Computed values

According to HSE06, Al on Si's site next to C on Si's site in alpha-quartz SiO2 [P3221] (charge 0, spin 1/2, about C1 symmetry, nucleus: O with 1 Si at 1.66 Å, with the most spin) has a site-projected net spin of p character (PAW sphere) of 0.721 electrons.